Computed values

| Compound | System | Functional | Remark | Stable charge with the Fermi level at the VBM of amorphous Y2O3 [e] | Stable charge with the Fermi level at the CBM of amorphous Y2O3 [e] |
|---|---|---|---|---|---|
| oxygen vacancy near the a-Y₂O₃/a-SiO₂ interface | distance to interface 1 = 5.6 Å, in a-SiO₂, Si coordination number 2 | DFT-r2SCAN | one site in one model; shallow levels aren't counted; includes a wider rearrangement of the stack | 2 | 0.00 |